Computed values

TiZr (P4/mmm)
functional: LDA
mean atomic volume: 19 Å3/atom

CCl2F2 (Fdd2), at 6 GPa
functional: HSE06+D3(BJ)
computed direct gap E_g,dir: 7.253 eV